Calculated properties

Compound; Case; Theory; Remark; Result
the reaction CHNC(CH3)NC* → CNC(CH3)NC* + H* on Ru(0001); -; harmonic transition-state theory on RPBE//rev-vdW-DF2; -; "log10(kf/s⁻¹) at 200 °C 8.1; log10(kf/s⁻¹) at 300 °C 8.9; log10(kf/s⁻¹) at 400 °C 9.6; log10 of the reverse rate constant in s⁻¹ at 300 °C, per site at unit coverages 4.0"
fragmentation of adsorbed AlH(CH3)2 into AlH(CH3) and CH3 adspecies on Al-terminated RuAl(100); -; harmonic transition-state theory on r²SCAN+rVV10//rev-vdW-DF2; "the same calculation in rev-vdW-DF2 missed its lab check on barriers; the saddle has no imaginary mode on a rigid slab"; "log10(kf/s⁻¹) at 200 °C 4.0; log10(kf/s⁻¹) at 300 °C 5.4; log10(kf/s⁻¹) at 400 °C 6.5; log10 of the reverse rate constant in s⁻¹ at 300 °C, per site at unit coverages 10.5; log10 of the reactive sticking probability at 300 °C 0.0"
reaction Al(CH3CH(CH2)CH3)* + H* → Al* + CH3CH(CH3)CH3* on Al-terminated γ-TiAl(110); -; harmonic transition-state theory on rev-vdW-DF2; this method missed its lab check on barriers; "log10 of the site-normalized forward rate constant in s⁻¹ at unit coverages, 200 °C -10.0; log10 of the site-normalized forward rate constant in s⁻¹ at unit coverages, 300 °C -6.0; log10 of the site-normalized forward rate constant in s⁻¹ at unit coverages, 400 °C -3.1; log10 of the reverse rate constant in s⁻¹ at 300 °C, per site at unit coverages 1.0"
elementary step AlH2(CH2CHCH2)* → AlH2* + CH2CHCH2* on CoAl(110) with mixed Al/Co termination; -; harmonic transition-state theory on r²SCAN+rVV10//rev-vdW-DF2; "the same calculation in rev-vdW-DF2 missed its lab check on barriers; the slab's lower magnetic state isn't used"; "log10(kf/s⁻¹) at 200 °C 5.2; log10(kf/s⁻¹) at 300 °C 6.2; log10(kf/s⁻¹) at 400 °C 6.8; log10 of the reverse rate constant in s⁻¹ at 300 °C, per site at unit coverages 5.4; log10 of the reactive sticking probability at 300 °C 0.0"
reaction Mo(N(CH3)2)4* → Mo(CH3NCH2)(N(CH3)2)3* + H* on Mo(110) precovered with 11.4 H per nm²; 1.75 nm² of surface per periodic cell; harmonic transition-state theory on r²SCAN+rVV10//rev-vdW-DF2; "the same calculation in rev-vdW-DF2 missed its lab check on clean surfaces' barriers; may be too fast, as any rise to the separated fragments isn't counted"; "log10(kf/s⁻¹) at 200 °C 6.8; log10(kf/s⁻¹) at 300 °C 7.7; log10(kf/s⁻¹) at 400 °C 8.3; log₁₀ of the reaction probability per gas-surface collision at 300 °C, without blocking by the layer 0.0"
loss of one Cl atom from adsorbed SiCl2OH to the surface, forming SiClOH* and Cl*, on Si-terminated Mo3Si(110); -; harmonic transition-state theory on RPBE//rev-vdW-DF2; -; "log10(kf/s⁻¹) at 200 °C 8.7; log10(kf/s⁻¹) at 300 °C 9.3; log10(kf/s⁻¹) at 400 °C 9.8; log10 of the reverse rate constant in s⁻¹ at 300 °C, per site at unit coverages 11.7"
reaction cyclo[CCHCHCHCHCH]* → cyclo[CCCHCHCHCH]* + H* on Mo/Si-terminated tetragonal MoSi2(110); -; harmonic transition-state theory on RPBE//rev-vdW-DF2; -; "log10(kf/s⁻¹) at 200 °C 11.4; log10(kf/s⁻¹) at 300 °C 11.7; log10(kf/s⁻¹) at 400 °C 12.0; log10 of the reverse rate constant in s⁻¹ at 300 °C, per site at unit coverages 6.2"
CH3N(CH2)CH3* dissociation to CH3N(CH)CH3* + H* on the NiAl(110) surface exposing both Al and Ni; -; harmonic transition-state theory on optB88-vdW//rev-vdW-DF2; the same calculation in rev-vdW-DF2 missed its lab check on barriers; "log10(kf/s⁻¹) at 200 °C 6.3; log10(kf/s⁻¹) at 300 °C 7.5; log10(kf/s⁻¹) at 400 °C 8.3; log10 of the reverse rate constant in s⁻¹ at 300 °C, per site at unit coverages 8.6"
elementary step CH2CH* + * → C2H2* + H* on Ir(111); -; harmonic transition-state theory on RPBE//rev-vdW-DF2; -; "log10(kf/s⁻¹) at 200 °C 10.0; log10(kf/s⁻¹) at 300 °C 10.5; log10(kf/s⁻¹) at 400 °C 10.9; log10 of the reverse rate constant in s⁻¹ at 300 °C, per site at unit coverages 6.9"
the reaction CH2NH* → CH2N* + H* on Si-terminated CoSi2(111); -; harmonic transition-state theory on r²SCAN+rVV10//rev-vdW-DF2; the same calculation in rev-vdW-DF2 missed its lab check on barriers; "log10(kf/s⁻¹) at 200 °C 0.1; log10(kf/s⁻¹) at 300 °C 2.5; log10(kf/s⁻¹) at 400 °C 4.1; log10 of the reverse rate constant in s⁻¹ at 300 °C, per site at unit coverages 1.8; log10 of the reactive sticking probability at 300 °C -0.1"
surface step AlH3I* + Cu* ⟶ AlH2I* + CuH* on θ-CuAl2(001) terminated by Al; -; harmonic transition-state theory on rev-vdW-DF2; "this method missed its lab check on barriers; the surface itself rearranges"; "log10 of the site-normalized forward rate constant in s⁻¹ at unit coverages, 200 °C 10.8; log10 of the site-normalized forward rate constant in s⁻¹ at unit coverages, 300 °C 11.3; log10 of the site-normalized forward rate constant in s⁻¹ at unit coverages, 400 °C 11.6"
decomposition of Ir(CH2CHCH2)3* to Ir(CH2CHCH2)2(CH2CHCH)* + H* over Al/Ir-terminated IrAl(110) in the presence of coadsorbed CH2CHCH2 (2.8 nm⁻²); 1.79 nm² of surface per periodic cell; harmonic transition-state theory on RPBE//rev-vdW-DF2; "may be too fast, as any rise to the separated fragments isn't counted; the reactant is unbound in this method, so this means little"; "log10(kf/s⁻¹) at 200 °C -0.1; log10(kf/s⁻¹) at 300 °C 2.0; log10(kf/s⁻¹) at 400 °C 3.5"